* TiVC2 [P63/mmc]: PBEsol stiffness matrix element C33 461.5 GPa, stiffness matrix element C44 111.3 GPa, Poisson's ratio (Voigt–Reuss–Hill average) 0.293, longitudinal acoustic velocity (polycrystalline average) 9.378 km/s, transverse elastic wave velocity in the polycrystal 5.072 km/s, θD from elastic constants 802.3 K
* PtRu₂Sc₃ [P4/mmm, no. 123]: PBEsol DOS within ~0.2 eV of EF 0.428 states/eV per atom, shear modulus (VRH average) 62.71 GPa, polycrystalline Young's modulus (Hill) 166.1 GPa, stiffness matrix element C11 248.4 GPa, stiffness matrix element C12 115.3 GPa, stiffness matrix element C13 107.4 GPa
* Cd2Ge2PBi2As [C2]: PET-OMat-S (machine-learned potential) E_form 0.08 eV per atom
* CaLa₂Pt₂(101) surface [P4/mbm, no. 127], 14.4 Å film: r2SCAN+SOC workfunction 2.81 eV
* YbSb2O4Cl [P4/mmm]: BEEF-vdW DOS within ~0.4 eV of EF 0.359 states/eV per atom
* Au₇Ga₂Zn₂ [Imm2, no. 44]: HSE06 DOS within ~0.4 eV of EF 0.239 states/eV per atom
* alpha-silver metavanadate(001) surface, 5.3 Å film: r2SCAN average distance from each atom to its closest neighbor 1.792 angstrom, film thickness measured between the outermost atomic centers 5.054 angstrom, separation of the closest pair of atoms 1.653 angstrom
* ordered K₀.₄Li₀.₆I [C2/m, no. 12], zinc dopant on a lithium site (Zn_Li) (4-fold site), 1 in 9: PET-OMat-S+D3(BJ) (machine-learned potential) substitutional energy 2.97 eV
* IrNiSi(110) surface [F4̄3m, no. 216], 7.7 Å film: BLYP workfunction 4.72 eV
* Ag₂In₂SeTe₃ [C2, no. 5], bismuth dopant on a tellurium site (Bi_Te) (site 1 of 2), 1 in 12: PBEsol (remark: doubtful: the moment doesn't fit the electron count, so bands are partly filled on this k-mesh) theoretical gap between the highest occupied and lowest unoccupied levels 0.000 eV
* Al₃GePd₃Pt [R3, no. 146], copper dopant on a palladium site (Cu_Pd), 1 in 12: HSE06 (remark: doubtful: it includes the strain energy of another functional's geometry) substitutional energy 1.86 eV
* IrPt₈(001) surface [I4/mmm, no. 139], 5.8 Å film: HSE06 theoretical bandgap energy 0.00 eV
* AuGaZr(110) surface [F4̄3m, no. 216], 4.4 Å film: PBEsol surface formation energy 1.72 J/m2
* K2Ag2GeS4 [Fddd], (001) surface, 20.7 Å film: r2SCAN E_vac − E_CBM 2.72 eV
* Co₂Ga₄Hf₃ [P3, no. 143], neutral gallium vacancy (V_Ga) (9-fold site), 27-atom cell, from the pure elements: SevenNet-0 (machine-learned potential) (remark: doubtful: it relaxed to a cell whose proportions differ from the given one's by over 8%) ΔEf 0.98 eV
* Ru₃Y₃Zn₈ [C2/m, no. 12], neutral ruthenium interstitial (Ruᵢ), 28-atom cell: SG4 DOS within ~0.4 eV of EF 0.599 states/eV per atom
* Ag2Au2As3PO8 [Pm]: optB88-vdW (remark: doubtful: it includes the strain energy of another functional's geometry) E_form -0.69 eV per atom
* Cd₂O₈Si₂Sn [C2/m, no. 12], fluorine dopant on an oxygen site (F_O) (site 2 of 4), 1 in 16: mBJ theoretical largest spacing between adjacent energy levels near the Fermi level 1.966 eV, theoretical gap between the highest occupied and lowest unoccupied levels 0.000 eV
* 4Ha-tantalum diselenide: PBEsol DOS within ~0.4 eV of EF 0.668 states/eV per atom
* Co2V2O7 [C2/m], (010) surface, 8.5 Å film: r2SCAN+rVV10 magnetic moment 0.55 μB/atom
* bixbyite indium oxide [Ia3̄, no. 206], silver dopant on an indium site (Ag_In) (site 1 of 2), 1 in 16: PBEsol (remark: doubtful) theoretical largest spacing between adjacent energy levels near the Fermi level 0.500 eV [experimental value: undoped In2O3 (cubic, Ia-3): band gap 2.6 eV (indirect, forbidden)]
* MgO₈Sn₇ [Amm2, no. 38], 2D sheet, 1 layer: LDA (remark: doubtful: it includes the strain energy of another functional's geometry) E_form -1.51 eV per atom
* Ge₃NbTa₄(001) surface [I4/mcm, no. 140], 11.4 Å film: r2SCAN workfunction 4.21 eV
* AlAu₂(001) surface [Pnma, no. 62], 4.4 Å film: LDA (remark: doubtful: it includes the strain energy of another functional's geometry) surface formation energy 1.57 J/m2